DFT results

cubic Sn3ZrO (space group #221); r2SCAN; ν_H 0.360; v_L (polycrystal) 4.185 km s⁻¹; v_t (polycrystal) 1.955 km s⁻¹; elastic Debye temperature θ_D 239.8 K
cubic PtAg3 (space group #221); r2SCAN; ν_H 0.374; v_L (polycrystal) 3.791 km s⁻¹; v_t (polycrystal) 1.702 km s⁻¹; elastic Debye temperature θ_D 223.5 K
cubic BaBiS3 (space group #221); HSE12; ν_H 0.278; v_L (polycrystal) 4.327 km s⁻¹; v_t (polycrystal) 2.399 km s⁻¹; elastic Debye temperature θ_D 262.5 K
cubic Zr6CuSn (space group #200); r2SCAN; ν_H 0.271; v_L (polycrystal) 5.021 km s⁻¹; v_t (polycrystal) 2.816 km s⁻¹; elastic Debye temperature θ_D 337.0 K
cubic Mo3Mg (space group #223); HSE06; ν_H 0.354; v_L (polycrystal) 6.006 km s⁻¹; v_t (polycrystal) 2.856 km s⁻¹; elastic Debye temperature θ_D 383.2 K
cubic GaSb (space group #205); PBEsol; ν_H 0.263; empirical Vickers hardness estimate 4.405 GPa; v_L (polycrystal) 3.854 km s⁻¹; v_t (polycrystal) 2.184 km s⁻¹; elastic Debye temperature θ_D 244.1 K; vs measured: GaSb (F-43m): Knoop hardness = 448 kgf/mm² (single crystal), longitudinal speed of sound = 4.26 km/s (298 K), transverse speed of sound = 2.52 km/s; GaSb (ZnS type, F-43m): Debye temperature = 270 K; GaSb (sphalerite, F-43m): Poisson's ratio = 0.3
Al3Ga (space group Pm-3m); r2SCAN; ν_H 0.358; v_L (polycrystal) 5.503 km s⁻¹; v_t (polycrystal) 2.589 km s⁻¹; elastic Debye temperature θ_D 343.4 K
trigonal NiCo2Pd (space group #156); PBEsol; ν_H 0.311; v_L (polycrystal) 5.891 km s⁻¹; v_t (polycrystal) 3.082 km s⁻¹; elastic Debye temperature θ_D 453.0 K